An O atom (bonded to 1 In and 3 Zn at 1.90 to 2.30 Å) in amorphous indium-zinc oxide (1:5 In:Zn) (defect-free, quenched sample 1) was studied in LAK on r2SCAN geometries (remark: such values missed their lab check; a learned potential made the glass), where its ¹⁷O quadrupole coupling constant (C_Q) equals -1.92 MHz.
Within LAK on r2SCAN geometries, an O atom (bonded to 2 In and 2 Ga; 2.71 Å from the defect) at an O vacancy (charge 0; the missing O was bonded to 3 In and 1 Zn; nearest metals In at 1.5 Å, In at 2.0 Å, In at 2.4 Å, Zn at 2.5 Å and Zn at 3.1 Å) in InGaZnO$_{4}$ in the amorphous state (remark: such values missed their lab check; a learned potential made the glass) is found to have a ¹⁷O quadrupole coupling constant (C_Q) of 1.97 MHz.
Within LAK on r2SCAN geometries, an O atom (bonded to 1 In and 2 Ga; 3.03 Å from the defect) at interstitial H (charge -1; as H on metal; nearest metals Ga at 1.7 Å, In at 2.0 Å, Ga at 2.7 Å, In at 3.3 Å and In at 3.3 Å) in amorphous indium-gallium oxide (1:1 In:Ga) (remark: such values missed their lab check; a learned potential made the glass; usually not the lowest form at this charge) is found to have a ¹⁷O quadrupole coupling constant (C_Q) of 5.27 MHz.
Within DFT (r2SCAN), an O atom (bonded to 3 In; 3.55 Å from the defect) at an O vacancy holding one H (charge -1; as H on metal; the missing O was bonded to 1 In, 2 Ga and 1 Zn; nearest metals Ga at 1.6 Å, In at 1.8 Å, Ga at 2.1 Å, Zn at 2.6 Å and Zn at 3.6 Å) in amorphous 1:2:1 indium-gallium-zinc oxide (remark: such values missed their lab check; a learned potential made the glass; metals trap two of the electrons, and in HSE06 such forms are almost never as stable as charge +1) is found to have a ¹⁷O quadrupole coupling constant (C_Q) of 5.86 MHz and an electric-field-gradient (EFG) asymmetry η of 0.33.
Within HSE06 on r2SCAN geometries, an O atom (bonded to 1 Ga and 3 Zn; 2.90 Å from the defect) at an O vacancy holding one H (charge +1; as H on metal; the missing O was bonded to 2 Ga and 2 Zn; nearest metals Ga at 1.8 Å, Zn at 2.0 Å, Ga at 2.5 Å, Zn at 2.7 Å and Zn at 2.9 Å) in amorphous gallium-zinc oxide (1:1 Ga:Zn) (remark: such values missed their lab check; a learned potential made the glass) is found to have a ¹⁷O quadrupole coupling constant (C_Q) of -2.34 MHz.
An O atom (bonded to 2 Ga and 2 Zn; to 1 In and 2 Zn without the defect; 2.82 Å from the defect) at interstitial H (charge -1; as H on metal; nearest metals In at 1.8 Å, Zn at 2.2 Å, Zn at 2.9 Å, Zn at 2.9 Å and Ga at 3.1 Å) in amorphous 1:3:2 indium-gallium-zinc oxide was studied in DFT (r2SCAN) (remark: such values missed their lab check; a learned potential made the glass; usually not the lowest form at this charge; includes a lasting rearrangement of the glass), where its ¹⁷O quadrupole coupling constant (C_Q) equals -2.61 MHz and its electric-field-gradient (EFG) asymmetry η equals 0.48.
An O atom (bonded to 2 In and 1 Ga; 3.59 Å from the defect) at interstitial H (charge -1; as a hydroxyl; nearest metals Ga at 2.4 Å, Ga at 2.7 Å, In at 2.7 Å, Ga at 2.8 Å and Ga at 3.1 Å) in amorphous 2:1:1 indium-gallium-zinc oxide was studied in HSE06 on r2SCAN geometries (remark: such values missed their lab check; a learned potential made the glass; the structure isn't a minimum in HSE06; it may ionize in a larger cell; metals trap two of the electrons, and in HSE06 such forms are almost never as stable as charge +1; the sign means little, as η is near 1), where its ¹⁷O quadrupole coupling constant (C_Q) equals -3.29 MHz.
An O atom (bonded to 3 In at 2.06 to 2.19 Å) in amorphous 10:1:1 indium-gallium-zinc oxide (defect-free, quenched sample 1) was studied in LAK on r2SCAN geometries (remark: such values missed their lab check; a learned potential made the glass), where its ¹⁷O quadrupole coupling constant (C_Q) equals 1.80 MHz.
An O atom (bonded to 3 In and 1 Zn at 2.02 to 2.28 Å) in amorphous 3:1:1 indium-gallium-zinc oxide (defect-free, quenched sample 3) was studied in LAK on r2SCAN geometries (remark: such values missed their lab check; a learned potential made the glass), where its ¹⁷O quadrupole coupling constant (C_Q) equals -1.93 MHz.
An O atom (bonded to 3 In and 1 Zn; to 2 In and 2 Zn without the defect; 3.80 Å from the defect) at interstitial H (charge -1; as a hydroxyl; nearest metals Zn at 2.4 Å, In at 2.6 Å, In at 2.8 Å, In at 2.9 Å and In at 3.1 Å) in amorphous 5:1:6 indium-gallium-zinc oxide was studied in LAK on r2SCAN geometries (remark: such values missed their lab check; a learned potential made the glass; metals trap two of the electrons, and in HSE06 such forms are almost never as stable as charge +1; includes a lasting rearrangement of the glass), where its ¹⁷O quadrupole coupling constant (C_Q) equals 3.21 MHz.
An O atom (bonded to 1 In, 1 Ga and 1 Zn; 2.87 Å from the defect) at interstitial H (charge -1; as H on metal; nearest metals In at 1.7 Å, Ga at 2.5 Å, Ga at 2.6 Å, Zn at 3.2 Å and Ga at 3.3 Å) in amorphous 2:2:1 indium-gallium-zinc oxide was studied in HSE06 on r2SCAN geometries (remark: such values missed their lab check; a learned potential made the glass; usually not the lowest form at this charge; includes a lasting rearrangement of the glass; the sign means little, as η is near 1), where its ¹⁷O quadrupole coupling constant (C_Q) equals 3.36 MHz.
Within HSE06 on r2SCAN geometries, an O atom (bonded to 4 Ga; 2.79 Å from the defect) at an O vacancy holding two H (charge 0; as two H on metals; the missing O was bonded to 3 Ga; nearest metals Ga at 1.6 Å, Ga at 1.8 Å, Ga at 2.7 Å, Ga at 2.8 Å and Ga at 3.4 Å) in amorphous Ga2O3 (remark: such values missed their lab check; a learned potential made the glass) is found to have a ¹⁷O quadrupole coupling constant (C_Q) of 2.49 MHz.
Within r2SCAN with semicore states, an O atom (bonded to 1 In and 3 Zn at 1.91 to 2.25 Å) in amorphous indium-zinc oxide (1:1 In:Zn) (defect-free, quenched sample 2) (remark: such values missed their lab check; a learned potential made the glass; the sign means little, as η is near 1) is found to have a ¹⁷O quadrupole coupling constant (C_Q) of -1.13 MHz.
An O atom (bonded to 2 In and 1 Ga; to 3 In and 1 Ga without the defect; 2.18 Å from the defect) at an O vacancy (charge +2; the missing O was bonded to 1 In, 1 Ga and 1 Zn; nearest metals Ga at 1.9 Å, In at 2.1 Å, Zn at 2.3 Å, Zn at 3.2 Å and Zn at 3.3 Å) in amorphous In-Ga-Zn oxide (In:Ga:Zn = 1:1:4) was studied in DFT (r2SCAN) (remark: such values missed their lab check; a learned potential made the glass; includes a lasting rearrangement of the glass), where its ¹⁷O quadrupole coupling constant (C_Q) equals 4.18 MHz and its electric-field-gradient (EFG) asymmetry η equals 0.12.
An O atom (bonded to 2 Ga and 1 Zn; 3.49 Å from the defect) at an O vacancy (charge +2; the missing O was bonded to 4 Zn; nearest metals Zn at 2.2 Å, Zn at 2.6 Å, Zn at 3.0 Å, Ga at 3.1 Å and Zn at 3.2 Å) in amorphous gallium-zinc oxide (1:2 Ga:Zn) was studied in LAK on r2SCAN geometries (remark: such values missed their lab check; a learned potential made the glass; the sign means little, as η is near 1), where its ¹⁷O quadrupole coupling constant (C_Q) equals -3.54 MHz.
An O atom (bonded to 3 In and 1 Zn; 2.64 Å from the defect) at interstitial H (charge -1; as H on metal; nearest metals In at 2.0 Å, In at 2.0 Å, In at 2.3 Å, Zn at 3.0 Å and Zn at 3.0 Å) in amorphous 4:2:3 indium-gallium-zinc oxide was studied in DFT (r2SCAN) (remark: such values missed their lab check; a learned potential made the glass; usually not the lowest form at this charge; includes a lasting rearrangement of the glass), where its ¹⁷O quadrupole coupling constant (C_Q) equals -3.05 MHz and its electric-field-gradient (EFG) asymmetry η equals 0.63.
An O atom (bonded to 1 In, 1 Ga and 2 Zn; 2.56 Å from the defect) at an O vacancy holding one H (charge -1; as H on metal; the missing O was bonded to 2 In and 2 Zn; nearest metals In at 1.7 Å, Zn at 1.9 Å, Zn at 2.0 Å, Zn at 2.6 Å and Zn at 3.3 Å) in amorphous 1:1:2 indium-gallium-zinc oxide was studied in HSE06 on r2SCAN geometries (remark: such values missed their lab check; a learned potential made the glass; it may ionize in a larger cell; metals trap two of the electrons, and in HSE06 such forms are almost never as stable as charge +1; includes a lasting rearrangement of the glass), where its ¹⁷O quadrupole coupling constant (C_Q) equals 2.27 MHz.
Within DFT (r2SCAN), an O atom (bonded to 1 In, 1 Ga and 2 Zn; 3.12 Å from the defect) at an O vacancy holding one H (charge +1; as H on metal; the missing O was bonded to 2 In, 1 Ga and 1 Zn; nearest metals Zn at 1.8 Å, In at 2.0 Å, In at 2.1 Å, Ga at 2.8 Å and Ga at 3.5 Å) in amorphous 3:1:2 indium-gallium-zinc oxide (remark: such values missed their lab check; a learned potential made the glass; the sign means little, as η is near 1) is found to have a ¹⁷O quadrupole coupling constant (C_Q) of -2.88 MHz and an electric-field-gradient (EFG) asymmetry η of 0.90.
An O atom (bonded to 2 In, 1 Ga and 1 Zn at 1.93 to 2.18 Å) in amorphous In-Ga-Zn oxide (In:Ga:Zn = 5:1:3) (defect-free, quenched sample 2) was studied in LAK on r2SCAN geometries (remark: such values missed their lab check; a learned potential made the glass), where its ¹⁷O quadrupole coupling constant (C_Q) equals -2.65 MHz.
An O atom (bonded to 4 In at 2.11 to 2.37 Å) in In$_{2}$O$_{3}$ in the amorphous state (defect-free, quenched sample 2) was studied in r2SCAN with semicore states (remark: such values missed their lab check; a learned potential made the glass), where its ¹⁷O quadrupole coupling constant (C_Q) equals 1.81 MHz.
An O atom (bonded to 4 In at 2.10 to 2.27 Å) in amorphous In-Ga-Zn oxide (In:Ga:Zn = 4:1:1) (defect-free, quenched sample 2) was studied in HSE06 on r2SCAN geometries (remark: such values missed their lab check; a learned potential made the glass), where its ¹⁷O quadrupole coupling constant (C_Q) equals 2.58 MHz.
Within r2SCAN with semicore states, an O atom (bonded to 3 Ga at 1.90 to 1.97 Å) in amorphous In-Ga oxide (In:Ga = 1:5) (defect-free, quenched sample 1) (remark: such values missed their lab check; a learned potential made the glass) is found to have a ¹⁷O quadrupole coupling constant (C_Q) of 6.01 MHz.
An O atom (bonded to 3 In at 2.09 to 2.14 Å) in amorphous In-Ga oxide (In:Ga = 2:1) (defect-free, quenched sample 2) was studied in DFT (r2SCAN) (remark: such values missed their lab check; a learned potential made the glass), where its ¹⁷O quadrupole coupling constant (C_Q) equals -3.04 MHz and its electric-field-gradient (EFG) asymmetry η equals 0.86.
An O atom (bonded to 1 Ga and 2 Zn; 3.10 Å from the defect) at an O vacancy holding one H (charge +1; as H on metal; the missing O was bonded to 1 Ga and 2 Zn; nearest metals Ga at 1.9 Å, Zn at 2.0 Å, Zn at 2.6 Å, Zn at 2.8 Å and Zn at 2.9 Å) in amorphous gallium-zinc oxide (1:5 Ga:Zn) was studied in LAK on r2SCAN geometries (remark: such values missed their lab check; a learned potential made the glass; includes a lasting rearrangement of the glass; the sign means little, as η is near 1), where its ¹⁷O quadrupole coupling constant (C_Q) equals -3.65 MHz.